PBEsol+DMFT run on Nb6IrAu (Pm-3) finished: largest lasting moment of a d shell in the paramagnet = 0.095 μB, largest instantaneous moment of a d shell = 1.737 μB, mass enhancement of the quasiparticles = 1.111
PET-MAD-S 1.6 (machine-learned potential) run on ordered Cd0.5Hg0.25Zn0.25S (P-4m2), neutral Zn antisite on the Hg site, relative to the pure elements, supercell of 32 atoms finished: formation energy = -1.5 eV
rVV10 run on VSnPt2Se8 (C2/m), ultrathin sheet, layer count 1 (remark: doubtful: differences from other cells or methods may come from unequal k-meshes, smearings or other settings) finished: spin polarisation near the Fermi level = 79.15 %
r2SCAN-L run on Hf6GaSb2 (P-62m) finished: density of states within about 0.2 eV of the Fermi level = 0.327 states/eV per atom
r2SCAN+D3(BJ) run on Mg2Rh6C (Fm-3m), (111)-oriented surface, thickness t = 13.6 Å finished: density of states within about 0.2 eV of the Fermi level = 0.745 states/eV per atom
DFT-LDA run on Ag2HgSiS2Se2 (Fmm2) finished: theoretical gap between filled and empty levels = 0.135 eV
r2SCAN+D4+SOC run on RbZnInAs2 (C2/m) finished: theoretical band gap = 0.7 eV
DFT (PBEsol) run on scheelite-type CaMoO4 (I41/a), Gd dopant on a Ca site, on 1 of 4 sublattice sites finished: substitution energy = -0.3 eV